Simulation summary

- MgGaInO4 [R3m]: MS2 theoretical minimum direct band gap 2.547 eV
- CaAt2 (calcium astatide) [P-3m1]: r2SCAN+rVV10 average volume per atom 43.3 Å³/atom
- Pd6Au5Cd [P2/m]: rev-vdW-DF2 (remark: doubtful: it includes the strain energy of another functional's geometry) ΔH_f -0.14 eV atom⁻¹
- C17H10N5O8S4 [P-1]: DFT (LDA) (remark: doubtful) average electron effective mass 7.18 m0
- NiCo2Fe5 [R3m], (0001) in-plane biaxial strain of +3.6%, no out-of-plane cell relaxation: DFT (r2SCAN) electronic DOS in a window of about ±0.2 eV centered on the Fermi energy 0.668 states/eV per atom, spin polarisation in the vicinity of the Fermi level -56.75 %, maximum site-projected spin moment 3.091 μB, energy relative to the unstrained structure 38.61 meV/atom, ⟨σ_∥⟩ (tension positive) 13.88 GPa
- CoZrTaSi2 [C2/m]: DFT (r2SCAN) electronic DOS in a window of about ±0.2 eV centered on the Fermi energy 0.433 states/eV per atom
- ReHf2S3Se3 [Cm], (001) in-plane biaxial strain of +0.5%: r2SCAN+D3(BJ) lattice parameter a 12.93 Å, unit-cell parameter b 3.440 Å, lattice parameter c 10.23 Å, crystal density 7.375 g cm⁻³, average nearest-neighbour interatomic distance 2.515 Å, shortest center-to-vertex distance in the S coordination polyhedron 2.426 Å
- RhRuZr6 [I4/mmm], (001) in-plane biaxial strain of -1.2%: DFT (r2SCAN) electronic DOS in a window of about ±0.2 eV centered on the Fermi energy 0.916 states/eV per atom, energy relative to the unstrained structure 3.613 meV/atom, ⟨σ_∥⟩ (tension positive) -2.401 GPa